DFT results

When the neutral point defect V_Ba in Mg2BaP2 (P-3m1) (Ba-rich growth conditions) is calculated with r2SCAN+rVV10, the E_form is 5.63 eV.